First-principles data

SrNa4As2 (R-3m) by HSE06 → calculated E_g 1.13 eV
Ga6Au3Y2 (P-62m) by r2SCAN → electric field gradient V_zz at Y -2.28 ×10²¹ V/m², quadrupole asymmetry parameter for yttrium 0.00
NaClO2·3H2O (P-1) by r²SCAN+rVV10 → electron m* at 5° relative to the a axis 0.90 m₀, effective mass of electrons at an angle of 15° to the crystallographic b axis 6.6 m₀
Ag5Se (Cmmm) by r2SCAN → shortest Ag–Ag distance 2.88 Å, nearest-neighbour Ag–Se distance 2.91 Å
Cd3HgAs2Br2 (Pmma) by r²SCAN+rVV10 → nearest-neighbour Hg–As distance 2.51 Å, nearest-neighbour Cd–As distance 2.54 Å, nearest-neighbour Cd–Br distance 2.77 Å
Ni14FeSi (P4/mmm) by r2SCAN → number of electrons in occupied 3d states per Fe atom 6.6, centre of gravity of the occupied Fe 3d states with respect to the Fermi energy -3.60 eV, number of electrons in occupied 3d states per Ni atom 8.8, centre of gravity of the occupied Ni 3d states with respect to the Fermi energy -2.33 eV, number of electrons in occupied 3p states per Si atom 3.2, centre of gravity of the occupied Si 3p states with respect to the Fermi energy -5.17 eV
GaBiK2I6 (R3) by r²SCAN+rVV10 → occupied Ga 4s band center relative to the valence band maximum -4.04 eV, number of electrons in occupied 4p states per Ga atom 1.2, number of electrons in occupied 5p states per I atom 5.4, occupied I 5p band center relative to the valence band maximum -2.36 eV
Hf2Pt2InBi (I-42d) by r2SCAN → Bader volume averaged over Hf sites 15.3 Å^3, Bader volume averaged over Pt sites 27.1 Å^3, Bader volume averaged over In sites 20.8 Å^3, Bader volume averaged over Bi sites 26.3 Å^3
AuSb2 (Cmcm) by r²SCAN+rVV10 → spectral width of the hyperbolic regime 0.00 eV, average interband contribution to Im(ε) in the 800–2500 nm range 84
PdRbF5 (Imma) by HSE06 → calculated min. direct gap 2.08 eV, calculated E_gap with SO coupling 2.09 eV
Tl2LiSbO6 (R3) by r2SCAN → hole effective mass in the ab plane 2.8 m₀, m_h* along c 6.2 m₀
Cu3Pd12Nb (P4/mmm) by r2SCAN → electric field gradient V_zz at Nb -1.19 ×10²¹ V/m², quadrupole asymmetry parameter for niobium 0.00, Nb quadrupolar coupling constant C_Q (absolute value) 9.20 MHz, highest Nb NQR frequency 1.53 MHz